{"formula": "monoclinic HfO2", "sg": "No. 14", "case": "silver on the hafnium site (Ag(Hf)), charge -2, spin 1/2, about C1 symmetry, nucleus: Hf with 7 O at 1.97 to 2.25 Å, 3.82 Å from the atom with the most spin", "xc": "HSE06", "remark": "hardly checked against measurements for such a metal; the isotropic part lacks core polarization", "¹⁷⁷Hf HFC principal value Aii (lowest in magnitude) [MHz]": 5.17, "principal component of A(¹⁷⁷Hf) with the second-largest magnitude [MHz]": 5.36, "hafnium-177 hyperfine interaction tensor eigenvalue farthest from zero [MHz]": 8.14}